Calculated properties

| crystal | symmetry | system | functional | result |
|---|---|---|---|---|
| Ir₃RuO₈ | Immm | Ru_{Ir}⁰ (site 2 of 2), 24 atoms per supercell | DFT-PBEsol | density of states within about 0.4 eV of the Fermi level 0.484 states/eV per atom |
| Na2LiTaS4 | P-42m | Mo substituting for Ta, 1 in 4 | DFT-r2SCAN | lattice constant a 6.859 Å; lattice constant c 6.070 Å; mean distance from the doped site to its 4 nearest neighbours 2.242 Å; change in volume per atom -0.589 % |
| (112̄0)-oriented Ca₂NH surface | R3̄m | 14.1 Å thick layer | PET-OMat-S (machine-learned potential) | surface energy 1.1 J/m² |
| (0 0 1)-oriented PdSr₂Ba surface | Cmcm | 15.5 Å thick layer | DFT-r2SCAN | mean distance to the nearest neighbour 3.190 Å; distance between the film's outermost nuclei 14.23 Å; shortest distance between two atoms 3.134 Å |